DFT results

Crystal & Space group & Method & Energy to lift an f electron into the empty bands, in the Hubbard-I limit [eV] \\
\hline
SmS & Fm-3m & PBEsol & 6.2 \\
elpasolite Cs2EuF6Na & - & PBEsol & 9.0 \\
S2ScSm & R-3m & PBEsol & 6.0 \\